* 4H-SiC, vacancy-hydrogen pair (V_Si–H_i), 4H polytype, charge 0, spin 3/2, on the hexagonal site of Si, about C3v symmetry, nucleus: Si with 4 C at 1.84 to 1.89 Å, 1.84 Å from the atom with the most spin, mean of 6 alike: PBEsol on HSE06 geometries (remark: a state with opposed spins is lower; not HSE06's ground state; the isotropic part lacks core polarization) isotropic HFCC of ²⁹Si 8.09 MHz, ²⁹Si dipolar hyperfine coupling T (A∥ = a_iso + 2T) 0.04 MHz
* diamond cubic Si (space group Fd-3m), C on Si's site next to interstitial H, charge 0, spin 1/2, about C3v symmetry, nucleus: Si with 4 Si at 2.34 to 2.36 Å, 3.55 Å from the atom with the most spin, mean of 3 alike: DD-PBE0 on HSE06 geometries (remark: the isotropic part lacks core polarization) isotropic HFCC of ²⁹Si -32.8 MHz, ²⁹Si dipolar hyperfine coupling T (A∥ = a_iso + 2T) -2.95 MHz
* zinc blende Si0.5Ge0.5, silicon-site copper (Cu_Si), an ordered alloy, charge -2, spin 1/2, about Cs symmetry, nucleus: Si with 4 Ge at 2.41 Å, 2.41 Å from the atom with the most spin, mean of 2 alike: HSE06 (remark: the isotropic part lacks core polarization) isotropic HFCC of ²⁹Si -14.4 MHz, ²⁹Si dipolar hyperfine coupling T (A∥ = a_iso + 2T) -3.23 MHz
* sinoite (Si2N2O), boron-hydrogen pair (B_Si–H_i), charge -1, spin 1/2, about C1 symmetry, nucleus: Si with 1 O at 1.63 Å and 3 N at 1.72 to 1.73 Å, 2.84 Å from the atom with the most spin: HSE06 (remark: this charge is never the stable one; the isotropic part lacks core polarization) isotropic HFCC of ²⁹Si -1.82 MHz, ²⁹Si dipolar hyperfine coupling T (A∥ = a_iso + 2T) -0.52 MHz
* beta-Si3N4, nitrogen-site oxygen (O_N), charge -2, spin 1/2, on the N site with 3 Si at a mean 1.74 Å, about C1 symmetry, nucleus: Si with 1 O at 1.68 Å and 3 N at 1.79 to 1.83 Å, 2.92 Å from the atom with the most spin: PBEsol on HSE06 geometries (remark: this charge is never the stable one; the isotropic part lacks core polarization) isotropic HFCC of ²⁹Si -300 MHz, ²⁹Si dipolar hyperfine coupling T (A∥ = a_iso + 2T) -16.0 MHz
* quartz (SiO2) (space group P3_221), iron interstitial defect (Fe_i), charge +1, spin 3/2, about C2 symmetry, nucleus: Si with 4 O at 1.60 to 1.65 Å, 3.25 Å from the atom with the most spin, mean of 2 alike: DD-PBE0 on HSE06 geometries (remark: the isotropic part lacks core polarization) isotropic HFCC of ²⁹Si -0.08 MHz, ²⁹Si dipolar hyperfine coupling T (A∥ = a_iso + 2T) -0.44 MHz